First-principles data

tetragonal Pd4Zn3Si (#123); DFT (PBEsol); shear elastic modulus 29 GPa; Young's modulus E 82 GPa
tetragonal NiCu5Ge2 (#123); r2SCAN meta-GGA; magnetic moment 0.00 μB per atom